DFT results

crystal	symmetry	system	functional	remark	result
InGaZnO4	P2/m	V_O-Li_Zn complex, Ga and Zn ordered in rows, charge 0, spin 1/2, on the O site with 3 In and 1 Zn at a mean 2.12 Å, about Cs symmetry, nucleus: O with 1 Ga at 1.98 Å and 3 In at 2.19 to 2.23 Å, 2.19 Å from the atom with the most spin, mean of 2 alike	HSE06 hybrid DFT	this charge is never the stable one	isotropic ¹⁷O hyperfine constant A_iso -79.8 MHz; ¹⁷O axial hyperfine parameter b with A∥ = a + 2b -9.81 MHz; ¹⁷O quadrupole coupling constant -1.71 MHz; quadrupole asymmetry parameter 0.43; spin density integrated over the atom's Voronoi cell 0.067 electrons; s contribution to the site's PAW-sphere spin magnetisation 0.009 electrons
ABC-type thermal ALD of Mo on Mo(110) (A = Mo(CH2CHCH2)Cp(CO)2, B = O2, C = H2)	-	doses: 10 Pa for 2 s then 100 Pa for 10 s then 100 Pa for 10 s, with 5 s purges	a mean-field microkinetic model on optB88-vdW//rev-vdW-DF2 (worse than guessing on published processes)	this model missed its lab check; the precursor already loosens a ligand as it lands; the model has no sink for the precursor's carbon, so any that stays limits growth; saturation is unsure, as dense layers rebuild the surface; self-limited growth	net growth per cycle of molybdenum at a deposition temperature of 400 °C 1.2 atoms/nm²
amorphous SiO2 with 4.1 OH/nm²	-	band of the torsion of CH3 bonded to C (mixed with the skeletal bend at Hf bonded to three N and O; 2 modes per cell) at the reacting site after the step O-H* + Hf(NEtMe)4 → O-Hf(NEtMe)3* + HNEtMe, cell area 1.5 nm²	rev-vdW-DF2	not checked against measurements; one small patch, and a learned potential made the glass; the product may have lower forms; less sure, as it couples to atoms that were held	infrared intensity I⊥ (per cell, field perpendicular to the surface plane) 4.4 km/mol
Si (001) (2×1 phase, H-capped elsewhere)	-	band of the bend of GeH bonded to Ge and Si (the higher in wavenumber of 2 such; one mode per cell) at the reacting site after the step GeH3* → GeH* + H2(g) (at the two atoms of one dimer (Ge-GeH3 and Ge-H)), cell area 2.4 nm²	r2SCAN+rVV10	the product may have lower forms	band position (harmonic approximation) 653 cm⁻¹; harmonic freq. (deuterated, H → D) 464 cm⁻¹
Ru(0001) with a terrace O density of 4.0 per nm²	-	etch step *RuO2 + *O → RuO3(g) (the Ru is an adatom, and takes O from the terrace), 1.01 nm² surface cell	r2SCAN+rVV10	-	Ru-O separation at the saddle point (bond formed in the reaction) 2.19 Å; length of the shortest of 3 scissile Ru-O bonds in the transition-state geometry 2.00 Å; Ru–O separation at the saddle point (longest of 3 bonds broken in the reaction) 2.61 Å; lower-bound estimate of the imaginary harmonic frequency at the transition state 128 cm⁻¹
HfO2 (Pca2₁)	-	(111) film, -1% biaxial strain, homogeneous switching via Pbcm with O crossing the cation planes	r2SCAN+rVV10	not checked against measurements	switching barrier Eb 162.6 meV per formula unit; c-axis spontaneous polarization, half the polarization change on switching 67.1 μC cm⁻²; spontaneous polarization along the film normal 39.6 μC cm⁻²
CaCu4P2	P42/mnm	after r2SCAN structural relaxation	r2SCAN meta-GGA	-	average carrier speed at the Fermi level 5.96 ×10⁵ m/s
In-Ga-Zn oxide (amorphous, 1:1:4 metal atomic ratio)	-	O atom (bonded to 4 Zn; 3.11 Å from the defect) at an O vacancy (charge 0; the missing O was bonded to 1 Ga and 3 Zn; nearest metals Zn at 1.5 Å, Ga at 1.6 Å, Zn at 2.2 Å, Zn at 2.6 Å and Zn at 2.8 Å)	r2SCAN meta-GGA	such values missed their lab check; a learned potential made the glass; includes a lasting rearrangement of the glass	electric quadrupole coupling constant C_Q of the O-17 nucleus 2.75 MHz; η (EFG) 0.26